Calculated properties

Compound; Space group; Case; Method; Remark; Result
hexagonal perovskite CoRbCl3; P6_3/mmc; (11-20) surface, 13.8 Å film; HISS; doubtful: this k-mesh is coarse for a metal; E_vac − E_VBM 7.85 eV
CSiO4; P2_1; Ga_{C}, 1 in 4; DFT-LDA; -; "calculated widest band gap in the vicinity of the Fermi level 4.895 eV; calculated E_LUMO − E_HOMO 0.135 eV"
AuNi3Sb8; R-3; Sb_{Au} (q = 0), 48-atom cell, from the pure elements; DFT (r2SCAN); -; formation enthalpy 0.80 eV
Zr2O; Pnnm; (110) surface, 11.4 Å film; DFT (PBEsol); -; work function Φ 3.44 eV
Cd2Zn2SSe3; P3m1; As substituting for Se (next to 4 Zn), 1 in 12; hybrid DFT (HSE06); doubtful: a missing or small moment may come from starting with too little spin, or none; "net spin magnetisation per cell 0.000 μ_B; largest local spin magnetic moment μ_spin 0.000 μ_B"
Sn3Ir2Ti3; P-62m; W_{Ti}, 1 in 9; PET-OMAD-S (machine-learned potential); -; substitution energy E_sub 2.12 eV
HfAuAl; F-43m; neutral Hf-on-Al antisite, 48-atom cell; DD-RSH-CAM; doubtful; calculated E_LUMO − E_HOMO 0.188 eV
Ga2Ni4La3; C2/m; Cd_{Ga}, 1 in 6; DFT-LDA; -; N(E) within ~0.4 eV of EF 0.796 states/eV per atom
InGeGaTe3; P3m1; V_{Te} (q = 0) (next to 3 Ga and 3 In), 24-atom cell; hybrid DFT (HSE06); -; N(E) within ~0.4 eV of EF 0.320 states/eV per atom
NiMnGe; Pnma; (001) surface, 3.5 Å film; DFT (r2SCAN); -; surface energy 1.47 J m-2
Zr3O; R-3c; Bi_{Zr}, 1 in 24; DFT (r2SCAN); -; substitution energy E_sub 1.23 eV
La2CaAs2; P4/mbm; (100) surface, 8.0 Å film; r²SCAN+D3(BJ); -; work function Φ 3.02 eV
Ga5As2Sb3; Cm; -; DFT (r2SCAN); -; volume 26.3 Å^3/atom
Ni3PdTi2ZrP4; Pm; -; DFT (PBEsol); -; "N(E) within ~0.4 eV of EF 0.443 states/eV per atom; energy relative to the composition-weighted average of Zr3PdNi3P4 and Ti3PdNi3P4 in their Pm forms 15.23 meV atom⁻¹"
ZrTa2; Fd-3m; neutral Ta-on-Zr antisite, 24-atom cell, Zr-rich; r²SCAN-L; doubtful: it includes the strain energy of another functional's geometry; formation enthalpy 0.02 eV
Bi2Ge3O9; P63/m; W substituting for Ge, 1 in 6; r²SCAN+rVV10; -; substitution energy E_sub 0.86 eV